r2SCAN predicts that ZrSe2 (Pca21) has a cell length a of 6.733 Å, a lattice constant b of 6.422 Å and a lattice constant c of 6.484 Å.
r2SCAN+D3(BJ) predicts that Mo3 S5 Se5 W2 (Cm, No. 8) has a cell length a of 12.88 Å, a lattice constant b of 3.236 Å and a lattice constant c of 14.54 Å.
r2SCAN gives Al substituting for Zn (site 1 of 2) in Mg2Hg3Zn2Te7 (P1) (1 in 4) a cell length a of 4.584 Å, a lattice constant b of 10.15 Å, a lattice constant c of 11.10 Å, a ⟨d⟩ from the doped site to its 4 NNs of 2.678 Å and a relative variation of the volume per atom of 1.497 %.
HSE06 gives Be1 Te2 Zn1 (P3m1, No. 156) a cell length a of 4.149 Å and a lattice constant c of 6.873 Å.
r2SCAN predicts that Cd7Se3Te4 (R3m) has a cell length a of 4.510 Å and a lattice constant c of 77.27 Å.
r2SCAN gives substitutional Si on the P site (site 6 of 6) in Al1 Ga2 In1 P4 (Amm2, No. 38) (sublattice concentration 1/16) a cell length a of 3.922 Å, a lattice constant b of 7.865 Å, a lattice constant c of 22.53 Å, a ⟨d⟩ from the doped site to its 4 NNs of 2.428 Å and a relative variation of the volume per atom of 0.719 %.
r2SCAN predicts that substitutional Ti on the Bi site in Al2 Bi1 La1 O6 (R3, No. 146) (sublattice concentration 1/4) has a cell length a of 5.341 Å, a lattice constant c of 13.15 Å and a relative variation of the volume per atom of -1.164 %.
r2SCAN+D3(BJ) gives Bi substituting for Hg in montroydite (HgO) (Pnma) (12.5% Bi) a cell length a of 7.002 Å, a lattice constant b of 5.175 Å, a lattice constant c of 3.519 Å and a relative variation of the volume per atom of -2.014 %.